DFT results

Within AMSET (on HSE06's bands), tetragonal AlGaHgGeAs4 (I-4) (wavelength: 940, thickness: 600, diameter: 5, bias: 1.2, gap: HSE06, bands: hse06) is found to have an electron drift mobility in the photodiode of 4461.6 cm²/(V s) and a μp in the photodiode of 221.5 cm²/(V s).
zircon-type YAsO4 (I41/amd) (wavelength: 193, thickness: 1000, diameter: 30, bias: 2, gap: HSE06, bands: semilocal) was studied in AMSET (on r2SCAN's bands), where its electron drift mobility in the photodiode equals 52.0 cm²/(V s) and its μp in the photodiode equals 3.2 cm²/(V s).
monoclinic aluminum oxide Al32O47 (C2) (wavelength: 193, thickness: 2000, diameter: 50, bias: 3, gap: HSE06, bands: hse06) was studied in AMSET (on HSE06's bands), where its electron drift mobility in the photodiode equals 102.6 cm²/(V s) and its μp in the photodiode equals 3.8 cm²/(V s).
trigonal Y3C2Cl (P-3m1) (wavelength: 850, thickness: 600, diameter: 5, bias: 1.2, gap: HSE06, bands: hse06) was studied in AMSET (on HSE06's bands), where its electron drift mobility in the photodiode equals 67.1 cm²/(V s) and its μp in the photodiode equals 28.8 cm²/(V s).